Simulation summary

We ran r²SCAN+rVV10 on a CaI2(0001)/MgB7(001) stack and found that its ideal work of separation (W_sep) is 0.20 J/m^2, its minimum atom–atom distance between film and substrate is 3.05 Å and its dipole potential step across the interface is -0.75 eV.